Simulation summary

## Sc2CuS (Cmcm), (110) surface, 10.5 Å film
GGA-PBEsol results
near-Fermi-level density of states (DOS, window half-width ≈ 0.2 eV): 0.769 states/eV per atom

## monoclinic Cu6PdPt5(001) surface (P2/m), d_slab = 19.5 Å
r²SCAN results
near-Fermi-level density of states (DOS, window half-width ≈ 0.2 eV): 0.837 states/eV per atom